Simulation summary

Task: estimate the PBEsol ΔSCF on r2SCAN+rVV10 geometries result for a surface W atom (bonded to H and 10 W, and to C of the adsorbate; level with the adsorbate-free surface's top heavy atom) beside intact adsorbed butanal on clean W(110) surface (surface coverage 0.88 nm⁻²) (remark: its lab check passed, but had no case like this).
Answer: W 4f7/2 BE (vs. EF, one-point calibration to experiment) 31.23 eV and W 4f7/2 relative binding energy (substrate line set to zero) -0.17 eV